Calculated properties

PBEsol gives vacancy-mediated Ni diffusion on the Be sublattice in alpha-beryllium oxide (path: the lowest for long-range travel within one plane, charge -2) (remark: a rival form or path lies close; not checked against measurements) a migration volume (positive if pressure raises the barrier) of 1.1 Å³. RPBE gives vacancy-mediated vanadium diffusion on the Co sublattice in hcp cobalt [#194] (path: the lowest for long-range travel) (remark: a rival form or path lies close; this method missed its lab check) a migration volume (positive if pressure raises the barrier) of 2.1 Å³, a slope of the migration barrier with tensile biaxial strain in the (001) plane of -30 meV/%, a slope of the migration barrier with tensile strain under uniaxial stress along [100] (minimum over orientations) of -40 meV/% and a slope of the migration barrier with tensile strain under uniaxial stress along [100] (maximum over orientations) of 45 meV/%. HSE06 gives As(i) diffusion in hafnon (hafnium silicate) (path: the lowest for long-range travel, charge +3) (remark: a rival form or path lies close; not checked against measurements) a migration volume (positive if pressure raises the barrier) of -1.1 Å³, a slope of the migration barrier with tensile biaxial strain in the (001) plane of 95 meV/%, a slope of the migration barrier with tensile strain under uniaxial stress along [100] (minimum over orientations) of 21 meV/% and a slope of the migration barrier with tensile strain under uniaxial stress along [100] (maximum over orientations) of 69 meV/%. r2SCAN predicts that vacancy-mediated Zr diffusion on the Y sublattice in cubic yttrium oxide (path: the lowest for long-range travel, charge -2) (remark: a rival form or path lies close; not checked against measurements) has a migration volume (positive if pressure raises the barrier) of 5.5 Å³, a slope of the migration barrier with tensile biaxial strain in the (001) plane (minimum over orientations) of -245 meV/%, a slope of the migration barrier with tensile biaxial strain in the (001) plane (maximum over orientations) of 78 meV/%, a slope of the migration barrier with tensile strain under uniaxial stress along [110] (minimum over orientations) of -153 meV/% and a slope of the migration barrier with tensile strain under uniaxial stress along [110] (maximum over orientations) of 53 meV/%. PBEsol gives vacancy-mediated Cl diffusion on the O sublattice in rhombohedral lanthanum aluminate [#167] (path: the lowest for long-range travel, charge +3) (remark: rough, as the host's stress is far from linear; the pair may not be bound; a rival form or path lies close; an unconfirmed saddle; not checked against measurements) a migration volume (positive if pressure raises the barrier) of 2.3 Å³, a slope of the migration barrier with tensile biaxial strain in the (001) plane of -69 meV/%, a slope of the migration barrier with tensile strain under uniaxial stress along [100] (minimum over orientations) of -69 meV/% and a slope of the migration barrier with tensile strain under uniaxial stress along [100] (maximum over orientations) of 44 meV/%. DD-r2SCAN gives Ge(i) diffusion in zinc blende gallium phosphide [#216] (path: the lowest for long-range travel, charge 0) (remark: a rival form or path lies close; not checked against measurements) a migration volume (positive if pressure raises the barrier) of 0.4 Å³, a slope of the migration barrier with tensile biaxial strain in the (001) plane (minimum over orientations) of -38 meV/%, a slope of the migration barrier with tensile biaxial strain in the (001) plane (maximum over orientations) of 62 meV/%, a slope of the migration barrier with tensile strain under uniaxial stress along [110] (minimum over orientations) of -94 meV/% and a slope of the migration barrier with tensile strain under uniaxial stress along [110] (maximum over orientations) of 56 meV/%. PBEsol gives Al migration by the interstitial mechanism in cubic Sc2O3 [Ia-3] (path: the lowest for long-range travel, charge +3) (remark: a rival form or path lies close; not checked against measurements) a migration volume (positive if pressure raises the barrier) of -2.1 Å³, a slope of the migration barrier with tensile biaxial strain in the (001) plane (minimum over orientations) of -26 meV/%, a slope of the migration barrier with tensile biaxial strain in the (001) plane (maximum over orientations) of 56 meV/%, a slope of the migration barrier with tensile strain under uniaxial stress along [110] (minimum over orientations) of -56 meV/% and a slope of the migration barrier with tensile strain under uniaxial stress along [110] (maximum over orientations) of 84 meV/%.